Computed values

Q: What does r2SCAN+rVV10 give for the ligand transfer F* + Hhfac → hfac* + HF, which hands hfac to a top Hf atom (originally bonded to 6 F) on non-crystalline HfF4 (lateral cell area of 1.39 nm²) (remark: one site of one small amorphous model; the saddle may be that of another motion)?
A: The O-Hf separation at the saddle point (bond formed in the reaction) is 1.95 Å, the H-F separation at the saddle point (bond formed in the reaction) is 0.93 Å, the H-O separation at the saddle point (bond broken in the reaction) is 3.14 Å, the F-Hf separation at the saddle point (bond broken in the reaction) is 2.34 Å and the lower bound on the magnitude of the transition-state imaginary frequency is 254 1/cm.